crystal, space group, method, result
Ba2InMg4Si3, P-4m2, DFT-r2SCAN, principal component of the electric field gradient at the barium site 4.97 ×10²¹ V/m²; EFG asymmetry parameter η at the Ba site 0.55; magnitude of the Ba quadrupole coupling constant 28.4 MHz; highest-frequency Ba NQR line 14.9 MHz; principal component of the electric field gradient at the indium site -23.3 ×10²¹ V/m²; EFG asymmetry parameter η at the In site 0.00
Bi3MgO8Zn2, P-1, DFT-r2SCAN, principal component of the electric field gradient at the magnesium site 2.23 ×10²¹ V/m²; EFG asymmetry parameter η at the Mg site 0.42; magnitude of the Mg quadrupole coupling constant 10.7 MHz; highest-frequency Mg NQR line 3.11 MHz; principal component of the electric field gradient at the zinc site -7.42 ×10²¹ V/m²; EFG asymmetry parameter η at the Zn site 0.70